DFT results

W3Ta2S8Se2 (space group P1), antimony at the tantalum position (site 2 of 2), on 1 of 4 sublattice sites
functional: HSE06+D3(BJ)
substitution energy: 5.62 eV

Ta4SnC2As (space group P-6m2), W substituting for Ta (site 1 of 2), 1 in 16
functional: DFT (r2SCAN)
substitution energy: 1.64 eV